First-principles data

With optB86b-vdW, we obtain for a bilayer of GaSe-type GaInS2 (S-Ga-In-S from the bottom) on GaSe midway between AbbA BccB and AbbA CaaC stacking (sites lettered from the bottom, anions in capitals, strained to a common lattice) (remark: not checked against measurements; sensitive to the choice of valence shells) an energy relative to AbbA BccB stacking of 16.60 meV per unit cell and an interlayer spacing between the facing atomic planes of 3.253 Å.

With HSE06-D3(BJ) on r2SCAN+rVV10 geometries, we obtain for a bilayer of GaSe-type Ga2SSe (S-Ga-Ga-Se from the bottom) in AbbA CaaC stacking (sites lettered from the bottom, anions in capitals) (remark: not checked against measurements; sensitive to the layer spacing, which this method didn't relax) an energy relative to AbbA BccB stacking of 3.05 meV per unit cell.